DFT results

- In2S3 [R-3c, No. 167]: the study of doping limits (r2SCAN, against HSE06's band edges) n-type dopability limit below the conduction-band minimum (CBM) -1.08 eV, p-type pinning energy relative to the VBM 0.73 eV, lower of the n-type and p-type doping limits -1.08 eV
- BaNd2Cr2O7 [I4/mmm, No. 139]: r²SCAN (remark: 4f moments left out) net magnetic moment μ 0.00 μ_B/atom
- Zn16PtSi15O48 [P1, No. 1]: r²SCAN ΔEf -2.33 eV atom⁻¹
- ordered GaSb0.25As0.75 [P-43m, No. 215], H_i center: r2SCAN+rVV10, against HSE06's band edges ionization energy of the deepest defect level, measured from the nearer band edge 0.27 eV, donor ionization energy 0.27 eV, acceptor CTL w.r.t. VBM 0.56 eV, H⁺ interstitial formation energy at the valence band edge 1.51 eV